Relaxed structures from a DFT study of a Si vacancy near the interface of nitrided SiO2 on Si(110)

They can include metastable forms and reference structures, such as a clean host or a free molecule. Learned potentials proposed many of the starting structures, and made any amorphous part.

A periodic cell (H4N8O68Si154, charge +1, net moment 1 μB), relaxed in r2SCAN:
234
Lattice="10.8886 0 0 0 11.5491 0 -0.726 -0.4287 31.4864" pbc="T T T"
Si 1.331 7.775 0.525
Si 2.542 5.647 0.677
Si 7.751 1.769 0.86
Si 7.967 5.508 0.944
Si 6.677 7.485 0.928
Si 2.818 9.531 0.874
Si 6.544 11.333 0.918
Si 7.963 9.446 1.03
Si 1.256 11.347 0.975
Si 2.362 1.887 1.067
Si 1.091 3.859 1.085
Si 6.507 3.695 1.161
Si 10.79 7.606 2.603
Si 9.327 1.77 2.693
Si 3.836 5.703 2.737
Si 9.36 5.706 2.822
Si 3.801 1.762 2.945
Si 10.614 3.741 2.93
Si 5.309 7.528 2.853
Si 3.969 9.466 2.892
Si 9.365 9.485 2.902
Si 5.23 11.416 2.872
Si 10.737 11.406 2.877
Si 5.11 3.728 2.983
Si 7.989 1.792 4.675
Si 2.497 5.657 4.692
Si 1.146 7.574 4.654
Si 1.158 3.711 4.789
Si 6.622 3.73 4.779
Si 7.989 5.666 4.758
Si 6.624 7.563 4.792
Si 2.523 9.474 4.751
Si 7.988 9.481 4.809
Si 1.161 11.404 4.819
Si 6.637 11.421 4.758
Si 2.501 1.776 4.869
Si 9.334 1.789 6.638
Si 3.883 5.636 6.635
Si 10.698 7.563 6.635
Si 3.91 1.784 6.741
Si 5.265 3.718 6.702
Si 10.699 3.71 6.705
Si 9.343 5.637 6.689
Si 5.242 7.56 6.692
Si 3.886 9.488 6.679
Si 9.332 9.478 6.734
Si 5.267 11.403 6.692
Si 10.684 11.402 6.723
Si 7.975 1.775 8.581
Si 1.185 3.695 8.611
Si 6.624 3.71 8.612
Si 2.53 5.629 8.584
Si 7.983 5.635 8.622
Si 6.611 7.55 8.612
Si 1.173 7.556 8.581
Si 2.532 9.482 8.609
Si 1.167 11.408 8.636
Si 6.618 11.395 8.63
Si 2.552 1.769 8.662
Si 7.974 9.47 8.656
Si 9.333 1.776 10.512
Si -0.185 3.692 10.514
Si 5.263 3.694 10.533
Si 3.912 5.619 10.509
Si 9.352 5.628 10.545
Si -0.173 7.551 10.541
Si 5.252 7.552 10.536
Si 3.893 9.477 10.534
Si 3.919 1.756 10.586
Si 9.341 9.46 10.578
Si -0.194 11.394 10.56
Si 5.287 11.376 10.584
Si 7.972 1.758 12.447
Si 1.167 3.669 12.429
Si 6.63 3.71 12.433
Si 2.502 5.613 12.44
Si 6.622 7.535 12.445
Si 1.172 -0.154 12.477
Si 2.55 1.752 12.502
Si 8.002 5.636 12.489
Si 1.188 7.555 12.484
Si 2.552 9.481 12.469
Si 6.665 11.361 12.524
Si 8.043 9.421 12.555
Si -0.243 3.674 14.303
Si 5.231 3.665 14.345
Si 3.959 5.617 14.254
Si -0.199 -0.172 14.389
Si 3.909 1.722 14.438
Si 9.299 1.739 14.379
Si 9.367 5.634 14.426
Si 5.257 7.583 14.397
Si 3.933 9.525 14.378
Si 5.339 -0.156 14.482
Si 0.017 7.439 14.543
Si 9.46 9.392 14.489
Si 1.209 3.694 16.089
Si 6.575 3.717 16.229
Si 1.087 -0.204 16.336
Si 2.431 1.739 16.289
Si 7.951 1.808 16.318
Si 7.934 5.644 16.318
Si 6.701 7.631 16.259
Si 2.588 9.507 16.291
Si 1.685 7.326 16.402
Si 8.115 9.501 16.427
Si 6.653 -0.165 16.489
Si 3.626 5.918 17.756
Si -0.074 3.826 18.013
Si 5.014 3.852 17.958
Si 5.184 7.68 17.992
Si 9.485 5.735 18.055
Si 0.122 7.494 18.128
Si 3.695 1.832 18.229
Si 9.385 1.921 18.161
Si -0.242 -0.053 18.314
Si 9.54 9.379 18.346
Si 3.807 9.517 18.286
Si 5.122 -0.002 18.353
O 6.044 4.217 19.218
O 0.975 4.028 19.274
H 8.566 2.053 19.403
O 3.221 5.897 19.356
O 5.875 7.42 19.447
O 2.75 9.001 19.462
O 0.7 0.251 19.621
O 9.1 5.968 19.663
O 8.685 8.992 19.702
N 0.67 7.145 19.781
O 5.653 0.497 19.876
N 3.138 1.417 19.879
Si 1.844 8.158 20.546
Si 1.638 1.082 20.636
Si 10.291 6.383 20.73
Si 4.592 1.335 20.831
Si 5.901 4.108 20.848
Si 1.039 3.964 20.902
Si 3.42 5.761 20.98
Si 5.894 7.169 21.042
O 4.883 2.899 21.096
O 0.882 2.393 21.247
Si 8.543 8.482 21.247
N 5.141 5.608 21.343
O 2.5 4.495 21.391
O 1.083 9.31 21.398
O 7.282 3.586 21.547
O 7.42 7.34 21.456
N -0.229 4.924 21.574
N 2.825 7.236 21.663
O 9.829 7.602 21.703
O 1.97 0.179 21.916
O 5.156 8.358 21.865
O 8.258 9.81 22.095
O 8.206 0.949 22.236
O 4.63 0.686 22.296
Si 1.711 10.275 22.532
Si 7.759 2.474 22.677
Si 3.817 8.183 22.763
O 3.102 9.606 23.016
Si 9.982 4.541 23.13
Si 8.031 11.076 23.06
O 9.121 3.151 23.257
O 6.446 2.164 23.639
O 8.966 5.699 23.614
Si 5.497 0.8 23.665
O 0.702 10.427 23.742
O 6.534 11.098 23.692
O 0.436 4.476 24.045
O 4.217 7.606 24.221
O 9.066 10.905 24.277
O 6.721 6.852 24.484
O 4.423 0.705 24.881
Si 8.127 6.163 24.928
Si -0.363 10.637 24.906
Si 5.308 6.994 25.261
Si 0.889 5.194 25.419
O 0.745 6.829 25.377
O 4.778 5.54 25.668
O 9.001 7.286 25.689
O 0.017 0.414 25.754
O 2.358 4.646 25.828
H 7.841 5.011 25.791
O -0.284 9.313 25.842
Si -0.411 7.725 26.146
Si 4.135 -0.052 26.291
O 4.954 10.126 26.279
O -0.269 4.761 26.47
Si 3.8 4.696 26.605
O 5.535 7.745 26.69
O 2.604 11.089 26.704
O 4.625 3.308 26.821
Si -0.456 0.807 27.249
O 8.947 0.163 27.395
Si 5.604 9.186 27.412
O 4.732 0.829 27.497
O -0.468 2.388 27.496
O 7.126 9.684 27.639
O -0.282 7.458 27.738
Si -0.208 3.938 27.843
Si 4.842 2.315 28.087
O 3.555 5.333 28.08
Si 1.888 10.747 28.136
O 0.6 0.152 28.297
O 1.48 9.2 28.387
Si 8.184 10.662 28.357
O 1.249 4.171 28.482
O 4.788 9.22 28.842
O 9.587 4.544 28.869
O 6.202 2.306 28.97
Si 0.69 7.886 28.952
O 9.324 9.729 29.02
O 3.636 2.712 29.072
Si 2.306 5.223 29.117
O 1.756 6.723 29.249
O 2.952 11.057 29.336
O 7.418 -0.009 29.479
O 8.603 2.379 29.796
Si 7.247 1.53 29.968
Si 3.987 10.002 30.034
Si 9.125 3.838 30.245
H 2.726 0.977 30.519
N -0.111 8.03 30.491
Si 9.665 9.343 30.546
Si 3.435 3.108 30.624
N 2.641 4.651 30.704
O 8.065 4.787 31.015
O 3.111 9.053 31.03
O 4.97 10.868 30.978
N 2.643 1.73 31.197
O -0.5 3.529 31.18
H 5.067 7.091 31.213
O 8.28 8.929 31.249
O -0.57 10.662 31.244
O 4.881 3.365 31.283

A periodic cell (H4N8O68Si154, charge +2), relaxed in r2SCAN:
234
Lattice="10.8886 0 0 0 11.5491 0 -0.726 -0.4287 31.4864" pbc="T T T"
Si 1.315 7.772 0.534
Si 2.536 5.649 0.677
Si 7.738 1.774 0.868
Si 7.949 5.518 0.928
Si 6.655 7.495 0.923
Si 2.798 9.534 0.884
Si 6.527 11.341 0.918
Si 7.944 9.452 1.025
Si 1.233 11.351 0.974
Si 2.338 1.892 1.057
Si 1.071 3.87 1.074
Si 6.494 3.702 1.159
Si 10.77 7.62 2.599
Si 9.307 1.786 2.696
Si 3.82 5.72 2.738
Si 9.337 5.723 2.811
Si 3.779 1.783 2.937
Si 10.595 3.758 2.92
Si 5.29 7.545 2.852
Si 3.949 9.484 2.9
Si 9.344 9.501 2.898
Si 5.208 11.434 2.868
Si 10.716 11.421 2.875
Si 5.094 3.745 2.981
Si 1.125 7.6 4.646
Si 7.966 1.818 4.676
Si 2.477 5.681 4.691
Si 7.966 5.69 4.747
Si 1.136 3.74 4.78
Si 6.598 3.756 4.781
Si 6.6 7.59 4.793
Si 2.5 9.499 4.752
Si 7.963 9.507 4.801
Si 1.14 11.432 4.817
Si 6.612 11.45 4.755
Si 2.478 1.803 4.86
Si 9.309 1.827 6.636
Si 3.854 5.673 6.641
Si 10.676 7.599 6.619
Si 3.88 1.822 6.737
Si 10.675 3.747 6.692
Si 5.237 3.754 6.704
Si 9.319 5.676 6.677
Si 5.215 7.594 6.691
Si 3.861 9.524 6.68
Si 9.306 9.516 6.725
Si 5.236 11.441 6.684
Si 10.658 11.438 6.716
Si 1.133 -0.098 8.633
Si 6.588 -0.104 8.619
Si 7.943 1.822 8.572
Si 1.155 3.746 8.6
Si 6.595 3.76 8.617
Si 2.506 5.674 8.594
Si 7.956 5.681 8.605
Si 1.15 7.605 8.563
Si 6.579 7.594 8.615
Si 2.508 9.532 8.611
Si 7.939 9.515 8.636
Si 2.516 1.816 8.656
Si 9.296 1.833 10.503
Si -0.226 3.744 10.492
Si 5.235 3.758 10.539
Si 3.867 5.679 10.54
Si 9.315 5.685 10.531
Si -0.207 7.607 10.506
Si 5.218 7.6 10.536
Si 3.877 9.537 10.537
Si -0.236 -0.105 10.553
Si 5.257 -0.099 10.573
Si 3.89 1.826 10.575
Si 9.289 9.508 10.567
Si 1.168 -0.087 12.443
Si 1.137 3.734 12.389
Si 1.156 7.617 12.434
Si 6.641 -0.083 12.51
Si 2.537 1.821 12.497
Si 7.964 1.862 12.455
Si 6.571 3.787 12.467
Si 2.472 5.659 12.466
Si 7.952 5.695 12.464
Si 6.52 7.566 12.492
Si 2.529 9.538 12.467
Si 7.94 9.485 12.516
Si -0.192 -0.054 14.347
Si -0.16 3.813 14.33
Si 3.923 1.766 14.434
Si 9.344 1.874 14.367
Si 5.174 3.742 14.383
Si 9.336 5.715 14.38
Si 5.101 7.519 14.433
Si -0.156 7.621 14.4
Si 3.927 9.563 14.378
Si 9.367 9.573 14.404
Si 5.346 -0.12 14.477
Si 3.59 5.537 14.549
Si 1.537 4.074 15.956
Si 6.605 3.736 16.23
Si 1.351 7.683 16.201
Si 6.715 7.671 16.166
Si 1.095 -0.012 16.295
Si 2.491 1.923 16.293
Si 8.008 1.855 16.304
Si 7.94 5.674 16.293
Si 2.565 9.669 16.268
Si 8.104 9.558 16.377
Si 6.661 -0.105 16.487
Si 5.152 7.852 17.814
Si 0.139 3.977 17.875
Si 9.513 5.76 17.998
Si 9.553 2.067 18.052
Si 0.099 7.535 18.133
Si 5.316 3.73 18.162
Si -0.211 0.011 18.267
Si 3.746 1.87 18.272
Si 4.3 5.841 18.332
Si 9.534 9.451 18.292
Si 3.726 9.576 18.321
Si 5.131 0.013 18.363
H 8.86 2.38 19.339
O 1.003 4.071 19.276
O 5.551 6.976 19.289
O 6.376 3.973 19.422
O 3.178 5.795 19.483
O 2.768 8.93 19.504
O 0.769 0.19 19.568
O 9.119 5.872 19.609
O 8.685 9.077 19.654
N 0.648 7.131 19.775
O 5.667 0.465 19.893
N 3.172 1.418 19.91
Si 1.653 1.045 20.612
Si 1.833 8.096 20.584
Si 10.259 6.323 20.708
Si 4.614 1.276 20.885
Si 1 3.914 20.898
Si 5.986 3.994 21.012
Si 5.819 7.033 20.964
Si 3.378 5.646 21.121
O 7.359 7.32 21.12
O 0.826 2.333 21.171
O 4.913 2.83 21.197
Si 8.497 8.473 21.155
N 5.133 5.492 21.396
O 1.083 9.255 21.436
O 2.453 4.385 21.491
N -0.262 4.874 21.573
O 9.736 7.548 21.646
N 2.795 7.158 21.725
O 5.119 8.269 21.727
O 7.322 3.544 21.797
O 1.981 0.144 21.893
O 8.153 9.724 22.083
O 4.689 0.597 22.332
O 8.233 0.867 22.335
Si 1.74 10.248 22.538
Si 3.837 8.147 22.743
Si 7.822 2.379 22.848
O 3.158 9.588 22.957
Si 8.027 10.967 23.105
Si 10.001 4.488 23.163
O 9.209 3.059 23.37
O 8.956 5.631 23.621
Si 5.517 0.71 23.732
O 6.492 2.053 23.779
O 0.785 10.415 23.784
O 6.543 10.996 23.767
O 0.484 4.488 24.029
O 4.3 7.614 24.187
O 9.109 10.729 24.261
O 6.758 6.826 24.492
O 4.396 0.644 24.898
Si -0.318 10.586 24.926
Si 8.162 6.138 24.951
Si 5.344 6.981 25.269
Si 0.922 5.167 25.427
O 0.804 6.804 25.405
O -0.019 0.396 25.748
O 4.77 5.54 25.655
O 9.059 7.277 25.653
O 2.379 4.594 25.833
H 7.872 5.015 25.849
O -0.203 9.281 25.878
Si -0.362 7.694 26.163
Si 4.104 -0.084 26.322
O 4.916 10.091 26.313
O -0.262 4.731 26.445
Si 3.817 4.683 26.614
O 5.559 7.727 26.698
O 2.57 11.072 26.716
O 4.661 3.309 26.834
Si -0.477 0.795 27.25
O 8.923 0.156 27.396
Si 5.594 9.164 27.439
O 4.709 0.818 27.507
O -0.474 2.376 27.493
O 7.108 9.681 27.656
Si -0.216 3.928 27.834
O -0.278 7.413 27.753
Si 4.841 2.303 28.097
O 3.551 5.331 28.079
Si 1.86 10.73 28.152
O 0.573 0.137 28.3
O 1.456 9.186 28.404
Si 8.174 10.654 28.369
O 1.235 4.181 28.48
O 9.565 4.538 28.844
O 4.775 9.192 28.865
O 6.196 2.283 28.981
Si 0.68 7.867 28.971
O 9.318 9.713 29.015
O 3.627 2.712 29.067
Si 2.302 5.22 29.119
O 1.764 6.722 29.271
O 2.936 11.042 29.34
O 7.426 -0.019 29.504
O 8.598 2.378 29.805
Si 7.248 1.522 29.982
Si 3.972 9.993 30.045
Si 9.108 3.849 30.232
H 2.702 0.972 30.512
N -0.13 8.016 30.501
Si 9.649 9.332 30.546
Si 3.423 3.102 30.621
N 2.633 4.645 30.706
O 8.043 4.797 30.997
O 3.097 9.053 31.048
O 4.956 10.872 30.976
N 2.62 1.727 31.188
O -0.51 3.565 31.168
H 5.04 7.1 31.213
O 8.259 8.929 31.244
O -0.587 10.653 31.242
O 4.868 3.351 31.282

A periodic cell (H4N8O68Si154, charge +2), relaxed in r2SCAN:
234
Lattice="10.8886 0 0 0 11.5491 0 -0.726 -0.4287 31.4864" pbc="T T T"
Si 1.332 7.783 0.532
Si 2.547 5.655 0.68
Si 7.753 1.777 0.865
Si 7.971 5.521 0.945
Si 6.679 7.5 0.927
Si 2.82 9.539 0.882
Si 6.541 11.346 0.918
Si 7.963 9.46 1.033
Si 1.256 11.357 0.976
Si 2.363 1.896 1.073
Si 1.093 3.872 1.091
Si 6.514 3.707 1.165
Si 10.794 7.626 2.604
Si 9.329 1.79 2.698
Si 3.843 5.722 2.738
Si 9.368 5.727 2.822
Si 10.619 3.757 2.941
Si 5.314 7.547 2.852
Si 3.974 9.489 2.899
Si 9.368 9.507 2.904
Si 5.233 11.438 2.877
Si 10.74 11.425 2.879
Si 3.804 1.786 2.951
Si 5.118 3.747 2.989
Si 7.998 1.819 4.683
Si 2.504 5.682 4.693
Si 1.153 7.603 4.651
Si 1.163 3.74 4.801
Si 6.63 3.759 4.782
Si 8 5.691 4.758
Si 6.631 7.592 4.788
Si 2.53 9.501 4.756
Si 7.994 9.509 4.808
Si 1.168 11.434 4.82
Si 6.643 11.452 4.761
Si 2.507 1.803 4.876
Si 9.345 1.826 6.646
Si 3.893 5.672 6.633
Si 10.709 7.598 6.63
Si 3.918 1.822 6.746
Si 10.709 3.744 6.722
Si 5.274 3.752 6.704
Si 9.354 5.674 6.69
Si 5.252 7.592 6.688
Si 3.897 9.526 6.68
Si 9.341 9.515 6.729
Si 5.276 11.44 6.696
Si 10.694 11.436 6.725
Si 1.18 -0.097 8.635
Si 6.63 -0.105 8.633
Si 7.987 1.819 8.59
Si 1.197 3.74 8.634
Si 6.633 3.752 8.614
Si 2.541 5.671 8.582
Si 7.994 5.673 8.623
Si 1.189 7.604 8.572
Si 6.625 7.593 8.603
Si 2.553 9.528 8.614
Si 7.983 9.514 8.647
Si 2.562 1.812 8.666
Si 9.35 1.833 10.521
Si -0.168 3.742 10.547
Si 5.27 3.74 10.535
Si 3.929 5.674 10.505
Si 9.368 5.676 10.543
Si -0.167 7.605 10.519
Si 5.272 7.601 10.526
Si 3.92 9.536 10.54
Si -0.182 -0.101 10.556
Si 5.31 -0.102 10.595
Si 3.922 1.807 10.594
Si 9.354 9.52 10.562
Si 6.644 3.764 12.432
Si 2.51 5.675 12.429
Si 6.657 7.596 12.42
Si 1.173 -0.104 12.478
Si 6.696 -0.089 12.54
Si 2.557 1.8 12.514
Si 8.04 1.855 12.491
Si 1.194 3.731 12.47
Si 8.018 5.677 12.484
Si 1.183 7.617 12.456
Si 2.555 9.536 12.456
Si 8.033 9.504 12.518
Si 3.99 5.692 14.213
Si 5.229 3.715 14.339
Si 5.277 7.633 14.343
Si -0.203 -0.107 14.389
Si 9.402 1.874 14.437
Si -0.064 3.83 14.45
Si 9.372 5.679 14.43
Si 3.944 9.572 14.353
Si 5.345 -0.108 14.482
Si 3.913 1.772 14.45
Si -0.094 7.56 14.451
Si 9.383 9.498 14.47
Si 6.59 3.701 16.215
Si 6.64 7.592 16.243
Si 2.577 9.6 16.25
Si 1.073 -0.1 16.335
Si 2.461 1.83 16.322
Si 7.974 1.801 16.317
Si 1.491 3.984 16.308
Si 7.923 5.639 16.308
Si 1.436 7.56 16.279
Si 8.058 9.478 16.431
Si 6.644 -0.161 16.493
Si 3.464 5.505 17.726
Si 5.01 7.491 17.898
Si 5.12 3.678 18.012
Si -0.055 3.818 18.034
Si 9.453 5.7 18.056
Si 0.06 7.473 18.138
Si 9.389 1.928 18.161
Si -0.253 -0.059 18.316
Si 3.709 1.721 18.263
Si 3.736 9.412 18.258
Si 9.494 9.382 18.338
Si 5.128 -0.13 18.373
O 6.131 4.115 19.247
O 0.918 3.989 19.348
O 3.165 5.716 19.333
H 8.606 2.103 19.42
O 5.704 7.253 19.351
O 2.68 8.943 19.438
O 0.679 0.216 19.631
O 9.07 5.892 19.662
O 8.647 9.001 19.692
N 0.622 7.097 19.773
O 5.625 0.374 19.899
N 3.128 1.348 19.901
Si 1.802 8.095 20.546
Si 1.62 1.028 20.661
Si 10.244 6.325 20.74
Si 4.585 1.248 20.855
Si 5.914 4.03 20.874
Si 0.996 3.904 20.968
Si 3.384 5.657 20.971
Si 5.829 7.084 20.962
O 4.896 2.814 21.078
Si 8.482 8.446 21.223
O 0.858 2.326 21.288
N 5.108 5.521 21.317
O 7.364 7.285 21.311
O 2.468 4.414 21.446
O 1.052 9.239 21.413
O 7.282 3.537 21.603
N -0.268 4.883 21.61
N 2.808 7.157 21.62
O 9.76 7.557 21.685
O 5.123 8.287 21.788
O 1.958 0.106 21.92
O 8.172 9.746 22.099
O 4.627 0.626 22.326
O 8.192 0.896 22.27
Si 1.697 10.206 22.542
Si 7.757 2.42 22.729
Si 3.809 8.111 22.724
O 3.099 9.533 22.979
Si 8.006 11.014 23.081
Si 9.958 4.504 23.176
O 9.116 3.102 23.308
O 8.939 5.661 23.646
Si 5.485 0.758 23.702
O 6.434 2.119 23.676
O 6.521 11.055 23.739
O 0.719 10.367 23.771
O 0.429 4.453 24.063
O 4.223 7.551 24.18
O 9.072 10.817 24.265
O 6.722 6.844 24.493
O 4.397 0.689 24.901
Si -0.362 10.597 24.921
Si 8.116 6.15 24.963
Si 5.301 6.975 25.258
Si 0.888 5.177 25.433
O 0.745 6.813 25.387
O -0.007 0.394 25.746
O 4.777 5.523 25.671
O 9.002 7.276 25.701
O 2.357 4.627 25.834
H 7.819 5.013 25.842
O -0.277 9.294 25.88
Si -0.409 7.704 26.166
Si 4.117 -0.064 26.314
O 4.944 10.12 26.29
O -0.273 4.751 26.48
Si 3.799 4.682 26.612
O 5.51 7.739 26.683
O 2.588 11.075 26.718
O 4.625 3.296 26.829
Si -0.472 0.794 27.245
O 8.928 0.153 27.392
Si 5.591 9.175 27.418
O 4.717 0.817 27.518
O -0.475 2.375 27.494
O 7.115 9.666 27.653
Si -0.211 3.923 27.85
O -0.283 7.429 27.756
Si 4.84 2.307 28.097
O 3.548 5.327 28.082
Si 1.87 10.736 28.15
O 0.58 0.138 28.297
O 1.472 9.188 28.401
Si 8.174 10.651 28.361
O 1.244 4.16 28.493
O 4.775 9.216 28.849
O 9.583 4.535 28.873
O 6.204 2.299 28.974
Si 0.686 7.874 28.966
O 9.322 9.724 29.021
O 3.638 2.713 29.082
Si 2.302 5.215 29.122
O 1.754 6.714 29.27
O 2.934 11.053 29.35
O 7.419 -0.016 29.489
O 8.606 2.375 29.811
Si 7.25 1.525 29.97
Si 3.981 10.004 30.039
Si 9.122 3.839 30.251
H 2.721 0.983 30.525
N -0.114 8.03 30.503
Si 9.665 9.347 30.548
Si 3.441 3.111 30.633
N 2.643 4.65 30.712
O 8.062 4.794 31.016
O 3.115 9.055 31.045
O 4.967 10.874 30.979
N 2.651 1.733 31.209
O -0.505 3.541 31.195
H 5.071 7.103 31.211
O -0.566 10.667 31.245
O 4.886 3.373 31.291
O 8.28 8.943 31.255

A periodic cell (H4N8O68Si154, charge +2), relaxed in r2SCAN:
234
Lattice="10.8886 0 0 0 11.5491 0 -0.726 -0.4287 31.4864" pbc="T T T"
Si 1.325 7.777 0.524
Si 2.54 5.65 0.676
Si 7.749 1.77 0.862
Si 7.962 5.512 0.943
Si 6.67 7.489 0.925
Si 2.814 9.532 0.875
Si 6.539 11.338 0.918
Si 7.957 9.448 1.03
Si 1.249 11.349 0.974
Si 2.356 1.889 1.065
Si 1.085 3.864 1.083
Si 6.504 3.697 1.162
Si 10.788 7.61 2.601
Si 9.322 1.774 2.693
Si 3.835 5.706 2.735
Si 9.359 5.711 2.819
Si 3.795 1.768 2.944
Si 10.611 3.741 2.932
Si 5.306 7.531 2.851
Si 3.965 9.472 2.895
Si 9.361 9.489 2.902
Si 5.226 11.42 2.874
Si 10.733 11.408 2.877
Si 5.108 3.73 2.985
Si 1.145 7.579 4.649
Si 7.99 1.794 4.678
Si 2.497 5.658 4.69
Si 1.157 3.716 4.789
Si 6.622 3.735 4.777
Si 7.992 5.667 4.756
Si 6.624 7.569 4.787
Si 2.522 9.476 4.753
Si 7.987 9.485 4.809
Si 1.159 11.409 4.818
Si 6.635 11.427 4.758
Si 2.5 1.778 4.871
Si 9.336 1.794 6.639
Si 3.886 5.642 6.628
Si 10.702 7.566 6.633
Si 3.911 1.79 6.741
Si 5.266 3.721 6.7
Si 10.701 3.713 6.708
Si 9.345 5.644 6.686
Si 5.245 7.561 6.689
Si 3.888 9.494 6.677
Si 9.334 9.483 6.731
Si 5.268 11.406 6.693
Si 10.687 11.404 6.724
Si 7.978 1.778 8.582
Si 1.19 3.701 8.612
Si 6.627 3.715 8.608
Si 2.536 5.632 8.58
Si 7.987 5.637 8.621
Si 1.179 7.563 8.578
Si 6.615 7.557 8.606
Si 2.542 9.486 8.612
Si 1.172 11.413 8.635
Si 6.621 11.401 8.63
Si 2.557 1.772 8.663
Si 7.978 9.473 8.653
Si 9.341 1.782 10.509
Si -0.18 3.696 10.516
Si 5.268 3.696 10.531
Si 3.922 5.625 10.498
Si 9.358 5.635 10.542
Si -0.167 7.556 10.539
Si 5.26 7.556 10.532
Si 3.903 9.486 10.539
Si 3.923 1.761 10.587
Si 9.346 9.466 10.574
Si -0.189 11.397 10.558
Si 5.297 11.387 10.59
Si 1.181 3.676 12.425
Si 6.643 3.714 12.424
Si 2.511 5.619 12.43
Si 6.633 7.544 12.438
Si 1.172 -0.151 12.477
Si 2.552 1.752 12.502
Si 7.997 1.775 12.454
Si 8.008 5.639 12.484
Si 1.189 7.559 12.482
Si 8.045 9.431 12.547
Si 2.552 9.484 12.468
Si 6.681 11.376 12.533
Si 3.975 5.608 14.226
Si -0.201 3.714 14.319
Si 5.241 3.662 14.33
Si -0.2 -0.165 14.39
Si 3.921 1.721 14.428
Si 9.322 1.765 14.401
Si 9.361 5.644 14.43
Si 5.257 7.575 14.379
Si 3.934 9.521 14.374
Si 5.342 -0.161 14.483
Si -0.007 7.459 14.533
Si 9.442 9.408 14.491
Si 1.241 3.704 16.142
Si 6.563 3.711 16.229
Si 6.678 7.612 16.248
Si 1.072 -0.187 16.343
Si 2.472 1.739 16.299
Si 7.946 1.805 16.325
Si 7.925 5.632 16.32
Si 2.586 9.52 16.286
Si 1.603 7.369 16.408
Si 8.094 9.488 16.433
Si 6.646 -0.17 16.495
Si 3.52 5.824 17.75
Si -0.078 3.841 18.035
Si 5.024 3.803 17.981
Si 5.14 7.622 17.969
Si 9.456 5.741 18.072
Si 9.377 1.927 18.163
Si 0.084 7.503 18.156
Si -0.253 -0.053 18.325
Si 3.693 1.792 18.258
Si 3.772 9.479 18.291
Si 5.125 -0.049 18.371
Si 9.505 9.386 18.361
O 6.047 4.194 19.228
O 0.96 4.029 19.297
H 8.582 2.091 19.416
O 3.195 5.873 19.362
O 5.826 7.352 19.417
O 2.719 8.975 19.463
O 0.688 0.242 19.63
O 9.075 5.948 19.677
O 8.65 9.001 19.712
N 0.64 7.135 19.795
O 5.639 0.452 19.893
N 3.127 1.387 19.894
Si 1.819 8.141 20.564
Si 1.622 1.067 20.654
Si 10.262 6.371 20.75
Si 4.584 1.303 20.85
Si 1.017 3.954 20.927
Si 5.892 4.085 20.862
Si 3.398 5.739 20.993
Si 5.866 7.142 21.026
O 4.875 2.871 21.088
O 0.863 2.379 21.253
N 5.119 5.583 21.342
Si 8.509 8.479 21.257
O 2.484 4.472 21.407
O 7.392 7.324 21.424
O 1.066 9.299 21.408
O 7.271 3.57 21.562
N -0.252 4.914 21.589
N 2.805 7.216 21.668
O 9.796 7.598 21.709
O 5.129 8.341 21.829
O 1.953 0.166 21.932
O 8.214 9.798 22.108
O 4.622 0.666 22.315
O 8.191 0.936 22.256
Si 1.698 10.261 22.547
Si 7.747 2.461 22.7
Si 3.809 8.171 22.759
O 3.097 9.594 23.007
Si 8.014 11.063 23.083
Si 9.967 4.531 23.154
O 9.109 3.14 23.276
O 8.953 5.692 23.628
Si 5.483 0.793 23.69
O 6.428 2.159 23.654
O 6.522 11.093 23.724
O 0.699 10.408 23.762
O 0.431 4.47 24.05
O 4.222 7.601 24.211
O 9.062 10.878 24.285
O 6.719 6.853 24.49
O 4.401 0.707 24.895
Si 8.12 6.162 24.947
Si -0.369 10.627 24.924
Si 5.304 6.992 25.266
Si 0.886 5.19 25.425
O 0.741 6.826 25.379
O 4.77 5.54 25.666
O 8.998 7.286 25.698
O 0.005 0.411 25.76
O 2.353 4.639 25.831
H 7.829 5.013 25.812
O -0.286 9.309 25.865
Si -0.412 7.718 26.157
Si 4.119 -0.053 26.305
O 4.938 10.125 26.285
O -0.276 4.759 26.47
Si 3.796 4.695 26.608
O 5.524 7.746 26.692
O 2.59 11.092 26.716
O 4.624 3.309 26.825
Si -0.467 0.809 27.256
O 8.934 0.167 27.399
Si 5.593 9.187 27.416
O 4.724 0.827 27.509
O -0.474 2.389 27.502
O 7.115 9.685 27.643
O -0.279 7.443 27.747
Si -0.215 3.94 27.846
Si 4.838 2.316 28.091
O 3.549 5.336 28.081
Si 1.873 10.749 28.148
O 0.585 0.152 28.307
O 1.471 9.201 28.398
Si 8.174 10.662 28.359
O 1.239 4.179 28.489
O 4.778 9.223 28.847
O 9.576 4.547 28.868
O 6.199 2.308 28.974
Si 0.688 7.884 28.959
O 9.316 9.727 29.02
O 3.632 2.716 29.074
Si 2.303 5.227 29.119
O 1.759 6.728 29.267
O 2.939 11.06 29.348
O 7.413 -0.01 29.487
O 8.601 2.379 29.806
Si 7.244 1.53 29.967
Si 3.98 10.006 30.037
Si 9.116 3.843 30.244
H 2.715 0.982 30.517
N -0.119 8.029 30.496
Si 9.657 9.343 30.545
Si 3.432 3.111 30.625
N 2.639 4.652 30.707
O 8.055 4.793 31.014
O 3.111 9.056 31.039
O 4.964 10.873 30.981
N 2.638 1.733 31.199
O -0.508 3.544 31.185
H 5.06 7.092 31.21
O -0.577 10.662 31.246
O 4.877 3.365 31.288
O 8.274 8.932 31.252
